Q: What does derived from HSE06, and from the study of a defect (r²SCAN, against HSE06's band edges) give for a Fe-for-Ga substitution in CuMgGa₂Si₃BN₈ (space group Pc)?
A: The distance of the Fe acceptor transition level from the nearest band edge is 1.75 eV.